Simulation summary

- Ti at the Σ11 (113)[1-10] symmetric tilt grain boundary in fcc Cu, one solute atom per 0.85 nm²: GGA-PBEsol (remark: only its sign in r2SCAN was checked against measurements) Δ(2γ_int) per solute atom in the Rice-Wang model, solute at its most stable site on either fracture surface (negative = embrittling) -0.03 eV
- S-for-Al substitution at the coincidence-type interphase boundary between (110)-oriented RuAl and (0001)-oriented Ti, one solute atom per 1.26 nm², matched at 10:18 surface cells, rotated by 5.3°, Ti strained by -2.2% and -4.2%: r2SCAN meta-GGA (remark: this method missed its lab check; an idealized interface, with no sites tried inside the Ti; the conductor would break within itself first) Rice-Wang change in cleavage work per impurity atom (negative when embrittling), impurity left on the Ti side of the cleaved interface -1.40 eV, Δ(2γ_int), solute on the Ti fracture surface -0.18 J/m2
- P at the coincidence-lattice interface between Ir(111) and Si-terminated 3C-SiC(111), one solute atom per 0.77 nm², matched at 4:3 surface cells, rotated by 30°, SiC strained by 1.9% and 1.9%: GGA-PBEsol (remark: the same calculation in r2SCAN missed its lab check; an idealized interface, with no sites tried inside the SiC; the conductor would break within itself first; includes a transfer of charge that parted faces wouldn't have) Rice-Wang strengthening energy per solute atom (positive = strengthening, negative = embrittling), solute remaining on the SiC surface -2.15 eV
- interstitial O atom at the coincidence interface formed by the Al3Sc(111) and Ru(0001) surfaces, one solute atom per 0.87 nm², matched at 3:13 surface cells, rotated by 16.1°, Ru strained by 2.7% and 2.7%: GGA-PBEsol (remark: the same calculation in r2SCAN missed its lab check; an idealized interface, with no sites tried inside the Ru; the conductor would break within itself first) Rice-Wang change in cleavage work per impurity atom (negative when embrittling), impurity left on the Ru side of the cleaved interface 0.22 eV
- S incorporated on the Si sublattice where Si-terminated CoSi2(111) meets Ta-terminated WC-type TaN(0001) in a coincidence lattice, one solute atom per 0.86 nm², matched at 7:12 surface cells, rotated by 10.9°, TaN strained by -2.2% and -2.2%: r2SCAN meta-GGA (remark: this method missed its lab check; an idealized interface, with no sites tried inside the TaN; the conductor would break within itself first) Rice-Wang strengthening energy per solute atom (positive = strengthening, negative = embrittling), solute remaining on the CoSi2 surface -0.97 eV, segregation-induced change in W_sep per unit area (solute staying on the CoSi2 fracture surface) -0.18 J/m2
- Cl substituting for Co at the coincidence interface of Si-terminated CoSi2(111) with N-terminated wurtzite AlN(000-1), one solute atom per 1.10 nm², matched at 9:13 surface cells, rotated by 13.9°, AlN strained by 0.7% and 0.7%: r2SCAN meta-GGA (remark: this method missed its lab check; an idealized interface, with no sites tried inside the AlN; the conductor would break within itself first) Rice-Wang strengthening energy per solute atom (positive = strengthening, negative = embrittling), solute remaining on the CoSi2 surface -2.33 eV, segregation-induced change in W_sep per unit area (solute staying on the CoSi2 fracture surface) -0.34 J/m2
- hcp-Ru STGB (10-11)[1-210] with Mn solute, one solute atom per 0.66 nm²: GGA-PBEsol (remark: only its sign in r2SCAN was checked against measurements) Δ(2γ_int) per solute atom in the Rice-Wang model, solute at its most stable site on either fracture surface (negative = embrittling) 0.10 eV
- titanium at the coincidence-lattice interface of rhodium (111) with the tantalum-terminated (0001) face of WC-type TaN, one solute atom per 1.00 nm², matched at 16:13 surface cells, rotated by 13.9°, TaN strained by 1.5% and 1.5%: RPBE (remark: the same calculation in r2SCAN missed its lab check; an idealized interface, with no sites tried inside the TaN; the conductor would break within itself first) Rice-Wang strengthening energy per solute atom (positive = strengthening, negative = embrittling), solute remaining on the TaN surface 2.05 eV